w-Al$_{0.67}$Sc$_{0.33}$N(0001) capacitor (Pt(111) electrodes, shorted, V = 0), 8 cation planes thick, ordered alloy with zigzag chains of the rarer cation, fcc Pt strained to fit the film, abrupt single-domain model, with 1/3 N added for each outermost cation at its top interface, polarized away from the top interface
functional: LDA on r2SCAN+rVV10 geometries
remark: the same calculation in HSE06 missed its lab check
E$_{C}$ − E$_{F}$ at the interface that the polarisation points away from: 1.87 eV
Schottky barrier for electrons Φ$_{Bn}$ (P toward the contact): 1.75 eV
hole Schottky barrier height with polarization pointing away from the interface: 0.88 eV
p-type Schottky barrier with polarisation pointing towards the interface: 1.01 eV

MFM capacitor at V = 0 (film: Pca21 Hf$_{0.5}$Zr$_{0.5}$O$_{2}$ (111), both electrodes: Ru (0001)), 6 cation planes thick, ordered alloy, hcp Ru strained to fit the film, abrupt single-domain model, polarization counted from cubic fluorite, with 1 O added for each outermost cation at its top interface, polarized toward the top interface
functional: TASK on r2SCAN+rVV10 geometries
remark: the same calculation in HSE06 missed its lab check
E$_{C}$ − E$_{F}$ at the interface that the polarisation points away from: 2.25 eV
Schottky barrier for electrons Φ$_{Bn}$ (P toward the contact): 3.13 eV
hole Schottky barrier height with polarization pointing away from the interface: 3.08 eV
p-type Schottky barrier with polarisation pointing towards the interface: 2.20 eV